DFT results

## α-cristobalite SiO$_{2}$(101) slab with single (Q3) silanols at a coverage of 4.9 nm⁻², C atom (in C12H34N4Zr; bonded to 2 H, N and C; one of 4 alike) of reacted Zr(NEtMe)4 (turned into C12H34N4Zr (with H2 from the slab, on O)), surface coverage 0.61 nm⁻²
r2SCAN+rVV10 results
remark: other products may be lower
C-H bond distance: 1.10 Å
C-N bond distance: 1.46 Å
C-C bond distance: 1.53 Å
height relative to the topmost heavy atom of the surface before adsorption: 2.8 Å